Simulation summary

formula	symmetry	system	theory	remark	result
F-43m BP containing 6.7×10²⁰ cm⁻³ of C_P defects (1.56% of P sites)	-	periodic array of neutral dopants, at the undoped r2SCAN lattice, no spin-orbit coupling	r2SCAN	not checked against measurements	shift of the valence band maximum on doping, referenced to the host atomic cores 0.067 eV; spectral weight P_Km(k) of the valence band edge state 98 %; carbon character of the valence band edge 1.4 %; energy shift of the bottom of the conduction band on doping, with the cores of the host atoms lined up 0.051 eV; Bloch character retained by the conduction band edge 99 %; C share of the CB edge 0.1 %
3C-GaP	-	P-site O neighboring a Ga monovacancy, charge 0, C3v symmetry, local vibrational mode: the highest of 2, 2-fold degenerate	r2SCAN	-	harmonic wavenumber shift Δν on substituting ¹⁸O for ¹⁶O at the defect's oxygen site -21.3 cm-1
Ru₂Al₃	I4/mmm	free-standing 0.22 nm thick (110) film, 1 atomic layer	r2SCAN	magnetic here, unlike the bulk, perhaps spuriously	Fermi-level DOS per atom 0.572 states/(eV atom)
(101) surface of α-cristobalite SiO₂ with 4.9 Q³ silanols/nm²	-	band of the rock of CH3 bonded to Si (mixed with the bend of OH bonded to Si; the highest in wavenumber of 3 such; 4 modes per cell) at the reacting site after the step O-H* + SiMe3(NMe2) → O-SiMe3* + HNMe2, 1.6 nm² cell	rev-vdW-DF2	not checked against measurements; the product may have lower forms	surface-normal component of the infrared intensity per cell 58 km/mol
hydroxylated (1̄11) surface of monoclinic HfO₂ with 2.3 terminal and 2.3 bridging OH groups per nm²	-	surface Hf atom (bonded to 6 O, and to Cl of the adsorbate; 1.5 Å below the adsorbate-free surface's top heavy atom; one of 2 alike) beside reacted SiMe2Cl2 (split into C2H6ClSi (on Hf and O) and Cl (on Hf)), coverage 0.76 per nm²	r²SCAN ΔSCF on r²SCAN+rVV10 geometries	its lab check passed, but had no case like this; other products may be lower; less sure for a transition metal in a compound	Hf 4f7/2 CLS relative to the substrate component 0.09 eV; Hf 4f7/2 XPS shift due to initial-state effects, measured from the substrate's own peak 0.00 eV; final-state contribution to the Hf 4f7/2 core-level shift relative to the substrate peak 0.09 eV
isolated Ta atom on suspended defect-free single-layer 2H-MoS₂, strained 2% biaxially in tension	-	-	RPBE on r²SCAN+rVV10 geometries	the same calculation in r2SCAN+rVV10 missed its lab check; a lower state that displaces an atom of the sheet isn't counted	E_bind at the most favourable binding site, free-atom reference, positive when bound 3.65 eV
alpha-GeSe	Pnma	Ge-site Sc	HSE06	a charge may not be stable; this method missed its lab check	lowest value of q among the stable charge states -1 e
bare α-Al2O3(0001)	-	surface Al atom (bonded to 3 O, and to Cl of the adsorbate; 0.4 Å above the adsorbate-free surface's top heavy atom) beside the adsorbed product of the step BCl3 → BCl2* + Cl*, coverage 0.73 per nm²	PBEsol ΔSCF on r²SCAN+rVV10 geometries	its lab check passed, but had no case like this; its calibration, in a metal, may not carry over; the product may have lower forms	BE(Al 2p3/2) relative to E_vac of the surface prior to adsorption (single-line experimental calibration) 79.80 eV
bare InP(110) following bromine adsorption, 5.4 × 10¹⁴ cm⁻² Br added	-	reaction 1/2 Br2(g) → Br(surface), 1.47 nm² cell	RPBE//r²SCAN+rVV10	r2SCAN+rVV10 missed its lab check on metals; a rebuilt layer, which a real surface needn't reach	average reaction energy from zero to this coverage -1.23 eV; coverage-averaged reaction energy, 4.1 nm⁻² → this coverage -1.02 eV
Hf₀.₅Zr₀.₅O₂:Ge,Ce (3.12 and 3.12 cat%, respectively) in the monoclinic P21/c phase	-	stress-free, one quasi-random Hf15Zr15GeCeO64 cell	LDA	not checked against measurements	shortest cell edge in the pseudocubic setting 5.075 Å; middle pseudocubic lattice parameter 5.146 Å; length of the longest pseudocubic cell edge 5.259 Å
ZrSiO4	I41/amd	N on O's site, net spin 1 μB at charge +2 and 0 μB at charge +1, in a metastable form at charge +1	HISS	one charge is never the lowest (negative U); the same atoms are lower as another defect	offset ΔQ of the potential energy curve minima for charge states +2 and +1 1.84 amu^½ Å; ΔR_max between charge states +2 and +1 0.11 Å
transition state of the gas-phase protolysis Rh(EtCp)(CO)2 + CH3OH → Rh(CH3O)(CO)2 + EtCpH	-	singlet path; EtCpH: 1-ethylcyclopentadiene	ωB97X-D3(BJ)	-	length of the Rh-C bond being cleaved 2.37 Å; Mayer bond order for the Rh-C bond being cleaved 0.65; length of the H-O bond being cleaved 1.37 Å; Mayer bond order for the H-O bond being cleaved 0.27; d(Rh–O) of the forming bond 2.03 Å; Mayer bond order of the developing rhodium–oxygen bond 0.47